Simulation summary

compound; symmetry; system; method; remark; result; measured
CdZnS2; P-4m2; +2.4% biaxial strain in the (001) plane, other dimensions held; Stillinger-Weber (force field); without LO-TO splitting; highest zone-center phonon frequency 424 cm-1; -
KAg3Cl4; Pm-3m; -; PBE+D4; -; formation energy -0.87 eV/atom; -
AlB2-type VB2; -; -; PET-OMat-S (machine-learned potential); -; "shear modulus (Hill average) 232.6 GPa; Young's modulus (Hill average) 544.4 GPa; elastic constant C11 659.3 GPa; elastic constant C12 117.4 GPa; elastic constant C13 117.3 GPa; elastic constant C33 479.0 GPa"; Young's modulus = 510 GPa
TaVN2; P-6m2; -; PET-OMat-S (machine-learned potential); -; bulk modulus 321 GPa; -